Formula; Case; Functional; Remark; Result
HCl adsorbed on Cu(100), with half a layer of Cl in fourfold hollows (c(2×2)); associative (non-dissociative) adsorption at 0.99 nm⁻²; r2SCAN+rVV10; not checked against measurements; ΔE_ads (negative means binding) -0.17 eV
SiH3OCH(CH2N(CH3)2)(CH3) adsorbed on Ni(111); -; r2SCAN+rVV10//rev-vdW-DF2; the same calculation in rev-vdW-DF2 missed its lab check; "binding energy to the surface (negative if bound) -0.89 eV; formation energy referenced to gas-phase CH4, NH3, H2O, SiH4 and H2 3.48 eV"
Hf(OEt)4 adsorbed on β-Si3N4(0001) with 6.0 NH2 and 6.0 NH per nm²; associative (non-dissociative) adsorption at 0.67 nm⁻²; RPBE-D3//r2SCAN+rVV10; "not checked against measurements; counts from the monomer, though the vapour can be largely dimers"; ΔE_ads (negative means binding) -1.35 eV
MeNHNH2 adsorbed on α-cristobalite SiO2(101) with 4.9 single silanols per nm²; associative (non-dissociative) adsorption at 0.61 nm⁻²; rev-vdW-DF2//r2SCAN+rVV10; the same calculation in r2SCAN+rVV10 missed its lab check; ΔE_ads (negative means binding) -0.98 eV
WF6 on the unpassivated (111) face of bixbyite-phase In2O3; associative (non-dissociative) adsorption at 0.56 nm⁻²; rev-vdW-DF2//r2SCAN+rVV10; "not checked against measurements; at best metastable, as a reacted form is lower in r2SCAN+rVV10"; ΔE_ads (negative means binding) -1.34 eV
SiMe3(OEt) adsorbed on Ru(0001), with a quarter layer of O in hcp hollows (2×2); associative (non-dissociative) adsorption at 0.99 nm⁻²; rev-vdW-DF2; not checked against measurements; ΔE_ads (negative means binding) -0.84 eV
HNEt2 adsorbed on bare Ir(111); associative (non-dissociative) adsorption at 0.98 nm⁻²; rev-vdW-DF2; the same calculation in r2SCAN+rVV10 missed its lab check; ΔE_ads (negative means binding) -1.53 eV
N2 adsorbed on Mo/Si-terminated tetragonal MoSi2(110); -; r2SCAN+rVV10//rev-vdW-DF2; the same calculation in rev-vdW-DF2 missed its lab check; "binding energy to the surface (negative if bound) -1.01 eV; formation energy ΔEf with respect to gaseous NH3 and H2 0.98 eV"
NO adsorbed on the hydroxylated α-Al2O3 (0001) surface (15.3 bridging OH nm⁻²); associative (non-dissociative) adsorption at 0.73 nm⁻²; ωB97M-V//r2SCAN+rVV10; not checked against measurements; ΔE_ads (negative means binding) -0.19 eV
CH3NCNCH3 adsorbed on the (111) facet of CoSi2 with Si as the terminating layer; -; optB88-vdW//rev-vdW-DF2; the same calculation in rev-vdW-DF2 missed its lab check; "binding energy to the surface (negative if bound) -2.39 eV; formation energy taking CH4(g), NH3(g) and H2(g) as reference states 2.82 eV"
SiCl4 adsorbed on TiN(111), with a full layer of NH in the places of the next N; coverage 1.08 per nm², intact; rev-vdW-DF2; "not checked against measurements; an idealized termination"; ΔE_ads (negative means binding) -0.35 eV
BH3 on H-terminated Si0.5Ge0.5(100)-(2×1), with one H per dimer atom; associative (non-dissociative) adsorption at 0.82 nm⁻²; HSE06-D3//r2SCAN+rVV10; "not checked against measurements; one random arrangement of the alloy; counts from the monomer, though the vapour can be largely dimers"; ΔE_ads (negative means binding) -0.95 eV
H2S adsorption on fluorinated monoclinic HfO2(001), bridging F coverage 7.6 nm⁻²; associative (non-dissociative) adsorption at 0.95 nm⁻²; RPBE-D3//r2SCAN+rVV10; "not checked against measurements; one of several forms of this termination; the surface is metastable, as it has a lower form"; ΔE_ads (negative means binding) -0.74 eV
H2O adsorbed on hydroxylated wurtzite ZnO(10-10), with 3.0 terminal OH, 3.0 bridging OH and 3.0 H2O per nm²; associative (non-dissociative) adsorption at 0.75 nm⁻²; RPA+rSE@PBEsol//r2SCAN+rVV10; not checked against measurements; ΔE_ads (negative means binding) -0.57 eV
atomic bromine adsorbed on molybdenum (110) with iodine preadsorbed at 6.2 atoms/nm²; simulation cell of 1.12 nm² in the surface plane; RPBE//rev-vdW-DF2; the same calculation in rev-vdW-DF2 missed its lab check on clean surfaces; "binding energy to the surface (negative if bound) -2.59 eV; ΔΔE_ads vs. clean surface (positive = weaker binding) 0.86 eV"
hydroxylated anatase TiO2(001) (4.7 terminal OH per nm²) with adsorbed ZrCl4; associative (non-dissociative) adsorption at 0.78 nm⁻²; r2SCAN+rVV10; "not checked against measurements; the real surface's reconstruction is left out"; ΔE_ads (negative means binding) -1.87 eV
SiH3OCH(CH3)2 adsorbed on the Si-terminated C54 TiSi2(111) surface; -; rev-vdW-DF2; this method missed its lab check; "binding energy to the surface (negative if bound) -0.71 eV; energy of formation from CH4(g), H2O(g), SiH4(g) and H2(g) 0.73 eV"
HfF4 adsorbed on Si(100)-(2×1) with one OH and one H per dimer, all OH on the same side of the row; associative (non-dissociative) adsorption at 0.85 nm⁻²; r2SCAN+rVV10; not checked against measurements; ΔE_ads (negative means binding) -1.56 eV
CH4 on the bare GaAs(110) surface; associative (non-dissociative) adsorption at 0.74 nm⁻²; rev-vdW-DF2//r2SCAN+rVV10; the same calculation in r2SCAN+rVV10 missed its lab check; ΔE_ads (negative means binding) -0.14 eV
NH3 on GaN(0001) with 0.75 Cl per top Ga atom; associative (non-dissociative) adsorption at 0.95 nm⁻²; r2SCAN+rVV10; "not checked against measurements; distant slab atoms move, so it may depend on the cell's size; the slab has an unscreened polarization field; at best metastable, as a reacted form is lower in r2SCAN+rVV10"; ΔE_ads (negative means binding) -1.41 eV
Al(C2H5)3 adsorbed on Al-terminated θ-CuAl2(001) precovered with 2.2 dmap per nm²; 1.83 nm² cell, dmap: 1-dimethylamino-2-propoxide; rev-vdW-DF2; "this method missed its lab check on clean surfaces; the surface itself rearranges; it may split as it lands"; binding energy to the surface (negative if bound) -1.06 eV
N(CH3)3 on Rh(111) with 11.9 preadsorbed AlF per nm²; simulation cell of 1.01 nm² in the surface plane; optB88-vdW//rev-vdW-DF2; "the same calculation in rev-vdW-DF2 missed its lab check on clean surfaces; the search may have missed a lower arrangement of the layer"; binding energy to the surface (negative if bound) -0.56 eV
SiMe4 adsorbed on a free monolayer of h-BN; associative (non-dissociative) adsorption at 0.74 nm⁻²; HSE06-D3//r2SCAN+rVV10; not checked against measurements; ΔE_ads (negative means binding) -0.38 eV
H2S adsorbed on hydroxylated monoclinic ZrO2(-111), with 4.5 bridging OH per nm²; coverage 0.75 per nm², intact; rev-vdW-DF2//r2SCAN+rVV10; "not checked against measurements; at best metastable, as a reacted form is lower in r2SCAN+rVV10"; ΔE_ads (negative means binding) -0.63 eV
HCOOH adsorbed on W(110); -; r2SCAN+rVV10//rev-vdW-DF2; the same calculation in rev-vdW-DF2 missed its lab check; "binding energy to the surface (negative if bound) -2.12 eV; formation energy taking H2O(g), CH4(g) and H2(g) as reference states 0.14 eV"
TaBr4 adsorbed on the N termination of epsilon-TaN(10-11); -; optB88-vdW//rev-vdW-DF2; "the same calculation in rev-vdW-DF2 missed its lab check; some starts fell apart, so it may be short-lived"; "binding energy to the surface (negative if bound) -5.45 eV; ΔEf (vs. Ta(s), HBr(g), H2(g)) -8.10 eV"
Co/Si-terminated CoSi(100) with adsorbed SiI4; -; RPBE//rev-vdW-DF2; "the same calculation in rev-vdW-DF2 missed its lab check; an adsorbate has partly split"; "binding energy to the surface (negative if bound) -1.45 eV; formation energy taking HI(g), SiH4(g) and H2(g) as reference states -3.77 eV"